First-principles data

When a (110)-oriented GaAgAuSc surface in F-43m, No. 216 (4.6 Å slab) is calculated with LDA (remark: doubtful: it includes the strain energy of another functional's geometry), the E_surf is 1.29 J m-2.

We ran HISS on a (100)-cut slab of NiRuW2 (~8 Å thick ({110} of the parent tetragonal lattice), outermost Ni replaced by Rh) and found that its vacuum work function is 4.82 eV.

We ran PBEsol on a bismuth-for-vanadium substitution in VMgO3 in Cmcm, No. 63 (1 in every 8 substituted) and found that its M_tot per cell is 6 Bohr magnetons and its largest local spin magnetic moment μ_spin is 0.770 Bohr magnetons.

When a neutral missing zirconium atom (site 1 of 2) in Zr6C5O in C2/m, No. 12 (36-atom supercell, referenced to the pure elements) is calculated with PBEsol, the defect formation energy is 7.39 eV.

We ran r²SCAN on the (010) surface of Bi2Te2Se in P21/m (10.8 Å film) (remark: doubtful: the cell's symmetry or starting geometry may have kept it from a lower structure) and found that its E_surf is 0.25 J m-2.

We ran HSE06 on La2SrS2F4 in I4/mmm, No. 139 and found that its computed largest energy gap near the Fermi level is 2.716 eV and its computed energy gap between occupied and unoccupied states is 2.716 eV.

When a platinum-for-gallium substitution in GaSb-I (1 in every 16 substituted) is calculated with r²SCAN, the a-axis lattice constant is 6.119 Å, the average distance from the dopant site to its 4 nearest neighbors is 2.568 Å and the per-atom volume change ΔV/V0 is -0.524 %.

When a silver-for-copper substitution (site 1 of 2) in Cu3SrO4 in Cmmm, No. 65 (1 in every 12 substituted) is calculated with PBEsol (remark: doubtful), the M_tot per cell is 0.327 Bohr magnetons.